DFT results

Crystal  System  Functional  Remark  E(+2/0) − EV, with EV of Si [eV]
regular Si-Si bond with added H and OH near the interface of SiO2 on Si(001) (model 3)  1.6 Å into the Si from interface 1  HSE06  one site in one model; a lower structure may be missing; its depth differs with its charge; this method missed its lab check  0.03